Simulation summary

r2SCAN ΔSCF on r2SCAN+rVV10 geometries predicts that a C atom (in C8H13Pt; bonded to 3 H and C) of the adsorbed product of the step Pt(MeCp)Me3 → Pt(MeCp)Me2* + Me* on bare (111)-oriented rhodium surface (surface concentration Γ = 1.01 nm⁻²) (remark: its lab check passed, but had no case like this; the product may have lower forms) has a C 1s BE (vs. EF, one-point calibration to experiment) of 284.54 eV.
r²SCAN predicts that an O atom (bonded to 3 Ga; 2.92 Å from the defect) at interstitial H (charge -1; as a hydroxyl; nearest metals Ga at 2.5 Å, Ga at 2.7 Å, Ga at 3.1 Å, Ga at 3.3 Å and Ga at 3.3 Å) in amorphous Ga-Zn oxide (Ga:Zn = 2:1) (remark: such values missed their lab check; a learned potential made the glass; metals trap two of the electrons; includes a lasting rearrangement of the glass) has a ¹⁷O quadrupolar coupling constant C_Q of 5.59 MHz and a ηQ of 0.31.
rev-vdW-DF2 gives the band of the C-C stretch of CH bonded to two C and Hf (the lower in wavenumber of 2 such; 2 modes per cell) at the reacting site after the step O-H* + HfCp2Cl2 → O-Hf(C5H5)2Cl* + HCl on low-cristobalite SiO2(101) (single-silanol coverage: 4.9 nm⁻²) (1.6 nm² surface cell) (remark: the product may have lower forms) a mean length of the bonds involved in the stretch of 1.421 Å.
RPBE//rev-vdW-DF2 predicts that CH3CH2CH3* → CH3CH2CH2* + H* on Ir(100) has an ETS relative to the gas-phase reactant of 0.82 eV.
ωB97X-D3(BJ) predicts that the transition state of the gas-phase ligand exchange Hf(N(CH3)2)4 + Si2H6 → HfH(N(CH3)2)3 + CH3N(CH3)SiH2SiH3 (on the singlet potential energy surface) has a magnitude of the imaginary wavenumber of 57 cm-1, an additional inter-reactant Hf–Si bond distance of 2.87 Å, an order of the additional hafnium-silicon bond between the two reacting species from Mayer analysis of 0.25, an additional inter-reactant Hf–H bond distance of 2.60 Å, an order of the additional hafnium-hydrogen bond between the two reacting species from Mayer analysis of 0.13 and a Σq_Hirshfeld (atoms of reactant 1) of 0.14 e.
LC-ωPBE-D3(BJ)/SMD//B3LYP-D4 with no outer waters and a literature proton hydration energy predicts that the acid dissociation [Sn(C2H4NO2)(H2O)2]⁺ ⇌ [Sn(C2H4NO2)(OH)(H2O)] + H⁺ in water (ligand, in any protonation state: glycinate) (remark: the same calculation in ωB97M-V/SMD missed its lab check; the method's mean absolute error on like measurements is 4.1 log units) has a pKa value at 25 °C of 3.3.
rev-vdW-DF2 predicts that CH3OH adsorbed on Al/Cu-terminated θ-CuAl2(101) (remark: this method missed its lab check) has a chemisorption or physisorption energy (negative if bound) of -0.74 eV and an E_form (ref. CH4(g), H2O(g), H2(g)) of 0.44 eV.
RPBE//r2SCAN+rVV10 gives the reaction HCl(g) → HCl(surface, split or whole) on hydroxylated MgO(111), with 13.1 bridging OH per nm², after adsorbing 8.7 HCl per nm² (0.92 nm² cell) (remark: not checked against measurements; a rebuilt layer, which a real surface needn't reach) a mean energy change of the reaction on going from zero to this coverage of -0.38 eV and a mean reaction energy between 6.6 nm⁻² and this coverage of -0.11 eV.
r²SCAN gives an O atom (bonded to 1 In and 2 Ga at 1.82 to 2.26 Å) (the higher in coupling of 2 such) in amorphous InGaZnO_x (In/Ga/Zn molar ratio 2/3/1) (pristine, quenched model 3) (remark: such values missed their lab check; a learned potential made the glass) a ¹⁷O quadrupolar coupling constant C_Q of 4.95 MHz and a ηQ of 0.57.
r2SCAN+rVV10 gives a single In adatom on Si(111):CH3 with every top Si atom bearing one CH3 (without surface reaction) (remark: this method missed its lab check) a single-atom adsorption strength relative to the gas-phase atom (higher = more strongly bound) of 0.28 eV.
r2SCAN on HSE06 geometries gives a sulfur–sodium defect pair (S_O–Na_Zn) in wurtzite zinc monoxide (charge 0, spin 1/2, about C3v symmetry, nucleus: O with 4 Zn at 1.96 to 1.98 Å, 3.21 Å from the atom with the most spin, mean of 3 alike) (remark: this charge is never the stable one; the sign means little, as η is near 1) a quadrupolar coupling constant χ of oxygen-17 of -0.69 MHz.
harmonic transition-state theory on optB88-vdW//rev-vdW-DF2 gives the reaction Ru(cymene)(tmm)* → Ru(cyclo[C(CH(CH3)2)CHCHC(CH2)CHCH])(tmm)* + H* on Ru(0001) precovered with 1.9 tmm per nm² (1.59 nm² cell, cymene: p-cymene, tmm: trimethylenemethane) (remark: the same calculation in rev-vdW-DF2 missed its lab check on clean surfaces' barriers; the barrier may be too high, as the path starts above the reactants' lowest state; any barrier to entering the layer is left out; may be too fast, as any rise to the separated fragments isn't counted) a log10 of the reactive uptake coefficient at 300 °C, excluding site blocking by the layer of -3.5.
r2SCAN ΔSCF predicts that a lithium–indium defect pair (Li_i–In_Hf) in monoclinic hafnium dioxide (charge 0, atom: Li with 5 O at 1.86 to 2.11 Å, 1 In at 2.36 Å and 1 Hf at 2.62 Å, part of the defect) (remark: such values missed their lab check, which had only other elements) has a Li 1s core-level shift with respect to Li_Hf in the -3 charge state of 1.01 eV, a Li 1s initial-state CLS vs. Li_Hf (q = -3) of 1.66 eV and a core-hole screening contribution to the Li 1s binding-energy shift with respect to substitutional Li_Hf with charge -3 of -0.65 eV.
r²SCAN gives a tellurium–magnesium defect pair (Te_As–Mg_Ga) in cubic gallium monoarsenide (defect charge of 0) (remark: such values missed their lab check; one k-point can split like atoms by about 0.3 eV) an initial-state As 3d core-level binding-energy shift relative to the perfect crystal, averaged over 3 atoms 3.2 Å from the defect center of -0.53 eV and an initial-state As 3d core-level binding-energy shift relative to the perfect crystal, averaged over 3 atoms 5.2 Å from the defect center of 0.10 eV.
DD-PBE0 on HSE06 geometries predicts that a sulfur atom occupying an oxygen lattice site in α-aluminium oxide (charge +1, spin 1/2, about C2 symmetry, nucleus: O with 4 Al at 1.83 to 1.98 Å, 2.91 Å from the atom with the most spin, mean of 2 alike) (remark: this charge is never the stable one; the sign means little, as η is near 1) has a quadrupolar coupling constant χ of oxygen-17 of 2.43 MHz.
DD-r2SCAN gives Pt on Ga's site in zinc-blende GaP (F-43m) (net spin 1 μB at charge 0 and 0 μB at charge -1) (remark: the spin is unsure; a lower electronic state was found; such values missed their lab check) a 0 K emission peak width (FWHM) for capture of a CBM electron by the 0 charge state of 0.13 eV and a 0 K emission peak width (FWHM) for capture of a VBM hole by the -1 charge state of 0.14 eV.
r2SCAN + harmonic transition-state theory gives a regular Si-O bond near the o-Hf0.5Zr0.5O2(100)/a-SiO2 interface (0.6 Å into the amorphous SiO2 from interface 1, total charge 0, reaction: among the atoms of Si-O + NH3, a step that breaks Hf-O, Hf-O and N-H and forms Hf-O and O-H) (remark: one path at one site in one model; a more direct path may be much lower; only H's modes are counted, with one too many at the saddle; no tunnelling; not checked against measurements) a kH/kD for the forward reaction at 125 °C of 1.5, a kH/kD for the forward reaction at 400 °C of 1.2, a kH/kD for the reverse reaction at 125 °C of 1.0 and a kH/kD for the reverse reaction at 400 °C of 0.9.
r2SCAN+rVV10 gives the reaction CH3* + H* → CH4(g) (recombinative desorption) at two neighbouring top atoms (In-CH3 and In-H) on H-precovered InN(0001), reaction site excepted (θ_H = 0.75 ML, cell area 1.30 nm²) (remark: not checked against measurements; its electronic state is in doubt) an energy change of reaction up to the adsorbed products of 0.17 eV and an energy of desorption of the gaseous product of 0.27 eV.
BEEF-vdW on rev-vdW-DF2 geometries gives an ordered monolayer of the phosphonic acid C12H11O3P (R-PO(OH)2 → RPO3H* + ½ H2, R = biphenyl-4-yl) on bare (111)-oriented silver surface (packing density 3.47 molecules/nm², 1 per supercell) (remark: not checked against measurements) a per-molecule reaction energy ΔEr (from the uncoated surface and gaseous reactant, ΔEr < 0 favorable) of -1.17 eV and a work function Φ of the uncoated substrate of 4.68 eV.
r2SCAN ΔSCF gives a Ga atom (with a share of the trapped electrons; neighbours O at 1.93, 1.98, 2.03 and 2.31 Å; nearest metal In at 2.86 Å; 1.43 Å from the defect) at an O vacancy (charge 0; the missing O was bonded to 1 In and 2 Ga; nearest metals Ga at 1.4 Å, In at 1.7 Å, Ga at 2.6 Å, Ga at 3.5 Å and Ga at 3.5 Å) in amorphous ternary oxide containing indium and gallium in a mole ratio of 1 to 5 (remark: not checked against measurements; a learned potential made the glass; includes a lasting rearrangement of the glass) a Ga 2p core-level binding energy shift relative to the Ga average in the defect-free film of -0.52 eV.
HSE06-D3(BJ)//r2SCAN+rVV10 gives the reaction Ni* + 2 Cl* + HI(g) → NiClI(g) + HCl(g) at the added Ni atom (originally bonded to 4 Cl) on NiCl2 (10-14) with one NiCl2 unit added (1.44 nm² supercell) (remark: r2SCAN+rVV10 missed its lab check on which materials etch) a ΔE_rxn per atom removed (overall reaction) of 1.25 eV.
rev-vdW-DF2 gives the band of the in-plane vibration of H bonded to three Mo (mixed with the up-and-down vibration of H bonded to three Mo; the higher in wavenumber of 2 such; one mode per cell) at the reacting site before the step C5H5* + H* → CpH (earlier: CpH dissociates at a bond to H) on Mo(110) with no preadsorbed species (1.1 nm² surface cell) (remark: not checked against measurements) an infrared band strength per cell for out-of-plane polarisation of 0.2 km/mol.
G0W0@r2SCAN + r2SCAN relaxation energies gives a platinum atom occupying a zirconium lattice site in ordered Hf0.5Zr0.5O2 (Cmmm, #65) (remark: spin-orbit coupling matters here, and is left out; less sure for a partly filled d or f shell; a charge may not be stable; the host's gap may be too narrow; not converged with the cell's size; not checked against measurements) an acceptor level (0/−) above Ev of 3.48 eV and a double acceptor level (−/2−) above Ev of 3.63 eV.
rev-vdW-DF2 predicts that intralayer Fe interstitial in free-standing monolayer 1T-PtSe2 (remark: such values missed their lab check) has a donor level (+/0) above Ev of 0.27 eV, a donor level (+/0) below Ec of 1.03 eV, a (+1/0) charge transition level relative to the vacuum level of -5.59 eV, an acceptor level (0/−) above Ev of 1.14 eV, an acceptor level (0/−) below Ec of 0.16 eV and a (0/-1) charge transition level relative to the vacuum level of -4.72 eV.
HSE06 predicts that a selenium atom occupying a nitrogen lattice site in wurtzite aluminium nitride (charge 0, spin 1/2, about Cs symmetry, nucleus: Al with 4 N at 1.88 to 1.92 Å, 3.27 Å from the atom with the most spin) (remark: the isotropic part lacks core polarization) has a smallest-magnitude principal component of A(²⁷Al) of 44.0 MHz, an aluminum-27 A-tensor principal value ranked second by magnitude of 44.1 MHz and a principal ²⁷Al hyperfine coupling of largest magnitude of 48.2 MHz.
r²SCAN gives a rhodium atom occupying a zinc lattice site in cubic ordered Mg0.25Zn0.75Se (P-43m, #215) (alloy with an ordered atomic arrangement) a closest rhodium–selenium distance, charge state -1 of 2.50 Å and a Rh off-site displacement, q = -1 of 0.29 Å.
transition-state theory on r2SCAN+rVV10 predicts that one zirconium atom adsorbed on a 1T-phase ZrS2 monolayer (remark: this method missed its lab check on barriers; may depend on the cell and k-mesh; assumes that the spin changes freely along the path) has a jump rate per path along the easiest diffusion direction at 25 °C of 1.3e-05 s⁻¹, a jump rate per path along the easiest diffusion direction at 100 °C of 0.043 s⁻¹, a jump rate per path along the easiest diffusion direction at 250 °C of 440 s⁻¹ and a jump rate per path along the easiest diffusion direction at 400 °C of 74000 s⁻¹.
CCSD(T)//ωB97X-D3(BJ) predicts that ion-pair production in the gas phase (e + FeI2(CO)2 → CO⁺ + FeI2(CO)⁻ + e) (remark: not checked against measurements; a ground state's spin is unsure) has a thermodynamic threshold energy at 0 K of 11.79 eV.
HSE06 on r2SCAN geometries gives an O atom (bonded to 2 In and 1 Ga at 1.84 to 2.30 Å) in amorphous ternary oxide containing indium and gallium in a mole ratio of 3 to 1 (pristine, quenched model 8) (remark: such values missed their lab check; a learned potential made the glass) a ¹⁷O quadrupolar coupling constant C_Q of 5.34 MHz.
LAK on r2SCAN geometries predicts that an O atom (bonded to 2 Ga and 2 Zn; 3.71 Å from the defect) at interstitial H (charge -1; as H on metal; nearest metals Ga at 1.6 Å, Zn at 2.2 Å, Ga at 2.5 Å, Zn at 2.9 Å and Zn at 3.0 Å) in amorphous ternary oxide containing gallium and zinc in a mole ratio of 1 to 1 (remark: such values missed their lab check; a learned potential made the glass; usually not the lowest form at this charge) has a ¹⁷O quadrupolar coupling constant C_Q of 3.27 MHz.
a mean-field microkinetic model on RPBE//rev-vdW-DF2 (worse than guessing on published processes) predicts that thermal ALD of Ni2Al3 on Al-terminated Ni2Al3(10-11) from Ni(tmeda)Cl2, then Al(CH3)3 (doses: 10 Pa for 2 s then 100 Pa for 10 s, with 5 s purges, tmeda: tetramethylethylenediamine) (remark: this model missed its lab check; the precursor already loosens a ligand as it lands; the model has no sink for the precursor's carbon, so any that stays limits growth; the precursor may be bound too weakly, as this method favours another spin; saturation is unsure, as dense layers rebuild the surface; the cycles deposit an excess of the co-reactant's metal, with solid C favoured; the co-reactant alone keeps depositing its own metal) has a net Al GPC at 400 °C of 18 atoms/nm² and a net Ni GPC at 400 °C of 0.019 atoms/nm².
rev-vdW-DF2 predicts that SiFCH3(ads) → SiCH3(ads) + F(ads) on Si-terminated Mo5Si3(110) (remark: not checked against measurements) has a ΔE_rxn (species adsorbed separately) of 0.29 eV.